First-principles data

In2AlP3 (I-4m2, No. 119) by full matrix elements in PBEsol, on HSE06's bands -> electron mobility from full matrix elements 2000 cm²/(V s)
full-Heusler ScNi2In by Meep, on r2SCAN -> wire-grid extinction ratio at 365 nm 25.5 dB, wire-grid transmittance at 365 nm 65 %
α-B (R-3m) by GW (G0W0 from r2SCAN) -> computed band gap 2.14 eV; vs measured: B (phase not stated): band gap 1.55 eV (298 K)
Ca3La3Pt4 (Amm2) by the Boltzmann equation for a metal (on r2SCAN's electron-phonon coupling, with PBEsol's spin-orbit correction) -> mean free path of electrons at 300 K in r2SCAN, with any correction for spin-orbit coupling 2.6 nm, phonon-limited resistivity at 300 K 132.23 μΩ cm, resistivity at 300 K of a square wire 8 nm wide in r2SCAN, with any correction for spin-orbit coupling 113.3 μΩ cm, Drude lifetime of the electrons at 300 K in r2SCAN, with any correction for spin-orbit coupling 8.4 fs, ratio of the highest to the lowest resistivity by direction in r2SCAN, with any correction for spin-orbit coupling 1.94, phonon-limited resistivity at 300 K along the best direction in r2SCAN, with any correction for spin-orbit coupling 96.55 μΩ cm
L21 Fe2TiGa by revTPSS -> largest atomic moment 0.59 μB, magnetisation 0.21 T, size of the spin polarisation at Fermi level 87 %, lead of parallel spins over the best other order 25 meV per magnetic atom
Mn5O8 (C2/m) by r2SCAN+U with independent particles and r2SCAN+U's gap, at long wavelengths -> long-wave birefringence by independent particles 0.226, long-wave refractive index by independent particles 2.66
CaIn7 (Fm-3m, No. 225) by r2SCAN -> resistivity at 300 K of a square wire 8 nm wide in r2SCAN 35.7 μΩ cm
Hg2Nb2O7 (Fd-3m), (111) surface by r2SCAN (remark: may be polar) -> surface energy 1.01 J/m²
TiGe (Pnma, No. 62) by G0W0 from r2SCAN -> lifetime of electrons at 2 eV by G0W0 4.6 fs, inelastic mean free path of electrons at 2 eV by G0W0 0.8 nm, inelastic mean free path of electrons at 5 eV by G0W0 0.5 nm, lifetime of holes at 2 eV by G0W0 7.4 fs, inelastic mean free path of holes at 2 eV by G0W0 2.36 nm
Tl3AsSe4 (Pnma, No. 62) by r2SCAN, on the structure from HSEsol, of the electrons alone, at long wavelengths -> refractive index in r2SCAN 2.989, birefringence in r2SCAN 0.153
Bi2Se2S (R-3m, No. 166) by Boltzmann equation in r2SCAN+rVV10 -> share of the lattice thermal conductivity that is tunnelling between modes at 300 K by the Boltzmann equation in r2SCAN 6.00 %, ratio of the best direction's lattice thermal conductivity to the worst's at 300 K by the Boltzmann equation in r2SCAN 3.32, lattice thermal conductivity in its worst direction at 300 K by the Boltzmann equation in r2SCAN 0.92 W/(m K), mean width of the phonons, as a share of their frequency, at 300 K by the Boltzmann equation in r2SCAN 3.20 %, mean lattice thermal conductivity at 300 K by the Boltzmann equation in r2SCAN 2.34 W/(m K)
AgMg2AlS4 (I-42m, No. 121) by strained cells' stresses (r2SCAN) -> longitudinal modulus, as AMSET was given it 93 GPa
MgZn2Te3(13-3) slab (Cc, No. 9) by r2SCAN+rVV10 -> surface energy 0.44 J/m²
HfSnO4 (Cmmm, No. 65), temperature: 300 by PBEsol -> lattice thermal conductivity in its best direction at 300 K by the Boltzmann equation in PBEsol 40.95 W/(m K), mean lattice thermal conductivity with one isotope of each element at 300 K by the Boltzmann equation in PBEsol 29.46 W/(m K), share of the heat-carrying phonons' scattering that is by four-phonon collisions at 300 K by the Boltzmann equation in PBEsol 4.1 %, free path beyond which half of the heat is carried at 300 K by the Boltzmann equation in PBEsol 66.8 nm, lattice thermal conductivity along a at 300 K by the Boltzmann equation in PBEsol 23.45 W/(m K), lattice thermal conductivity along b at 300 K by the Boltzmann equation in PBEsol 22.49 W/(m K)
HfTa3C4 (Pm-3m) by PBEsol -> phonon-limited resistivity at 300 K along the best direction 14.77 μΩ cm, ratio of the highest to the lowest resistivity by direction 1.00, phonon-limited resistivity at 77 K by Ziman's formula 2.13 μΩ cm, rise of the phonon-limited resistivity with temperature at 300 K 0.411 % per K, Drude lifetime of the electrons at 300 K 6.2 fs, plasma energy in PBEsol 7.30 eV
MgBeSn2P4 (I-4, No. 82) by B3LYP -> volume 23.0 Å³ per atom
Sr2CaWO6 (P2_1/c, No. 14), temperature: 300 by HSE06 -> lattice thermal conductivity in its best direction at 300 K by the Boltzmann equation in HSE06 2.81 W/(m K), mean lattice thermal conductivity with one isotope of each element at 300 K by the Boltzmann equation in HSE06 2.60 W/(m K), share of the heat-carrying phonons' scattering that is by four-phonon collisions at 300 K by the Boltzmann equation in HSE06 11.2 %, free path beyond which half of the heat is carried at 300 K by the Boltzmann equation in HSE06 26.1 nm, lattice thermal conductivity along a at 300 K by the Boltzmann equation in HSE06 2.59 W/(m K), lattice thermal conductivity along b at 300 K by the Boltzmann equation in HSE06 2.42 W/(m K)
FeTi2O5 (Cmcm, No. 63), start: r²SCAN+U by G0W0 from r2SCAN+U -> band gap by G0W0 from r2SCAN+U 1.20 eV, least direct gap within one spin by G0W0 from r2SCAN+U 1.23 eV, splitting of the conduction edge between the spins by G0W0 from r2SCAN+U 0.00 eV, splitting of the valence edge between the spins by G0W0 from r2SCAN+U 0.00 eV
HgSb2 (P-3m1) by r2SCAN+rVV10, from the optical spectrum -> plasma energy of the free electrons 5.80 eV
Li6Mg3Tl (P21/m) by G0W0 from r2SCAN -> lifetime of electrons at 2 eV by G0W0 5.5 fs, inelastic mean free path of electrons at 2 eV by G0W0 3.5 nm, inelastic mean free path of electrons at 5 eV by G0W0 0.9 nm, lifetime of holes at 2 eV by G0W0 3.6 fs, inelastic mean free path of holes at 2 eV by G0W0 1.8 nm
AlGeTe3 (R-3, No. 148), temperature: 300 by r2SCAN+rVV10 -> lattice thermal conductivity along c at 300 K by the Boltzmann equation in r2SCAN 1.13 W/(m K)
V6RhCu (Pm-3, No. 200) by anisotropic Eliashberg theory in PBEsol -> superconducting temperature by anisotropic Eliashberg theory 1.6 K
Ca2InN (Cmcm, No. 63) by r2SCAN+rVV10 -> magnetic moment 0.00 μB per atom
SrZn2O3 (Cmc2_1, No. 36) by HSE06, of the electrons alone, at long wavelengths -> birefringence 0.017, refractive index 1.857
Ga2CS (I-42d, No. 122) by r2SCAN -> formation energy -0.27 eV per atom
LaAg10Zn2 (Fmmm) by r2SCAN -> bulk modulus 93 GPa
Ga2SiS (I-42d, No. 122), carriers: holes, per-atom: 0.05 by r2SCAN -> superconducting temperature with 0.05 holes per atom in r2SCAN 4.8 K, superconducting temperature by anisotropic theory with 0.05 holes per atom in r2SCAN 4.9 K, electron-phonon coupling λ with 0.05 holes per atom in r2SCAN 0.64, logarithmic mean energy of the phonons that couple with 0.05 holes per atom in r2SCAN 17.5 meV
Ga4V2O9 (C2/m, No. 12), temperature: 300 by Boltzmann equation in r2SCAN (remark: without scattering by spins) -> mean lattice thermal conductivity in r2SCAN at 300 K 13.37 W/(m K), lattice thermal conductivity in its worst direction at 300 K by the Boltzmann equation in r2SCAN 11.27 W/(m K), ratio of the best direction's lattice thermal conductivity to the worst's at 300 K by the Boltzmann equation in r2SCAN 1.44
YRh3Si2(101) slab (Imma, No. 74) by r2SCAN -> surface energy 1.91 J/m²
TiCu3Al2 (P6_3/mmc, No. 194) by r2SCAN -> bulk modulus 139 GPa
Sc6OsBi2 (P-62m, No. 189) by linear response in PBEsol, with spin-orbit coupling -> electron-phonon coupling λ, with spin-orbit coupling 0.64
LuAuO2 (R-3m, No. 166) by HSE06 -> computed least direct gap 3.54 eV, density 10.62 g/cm³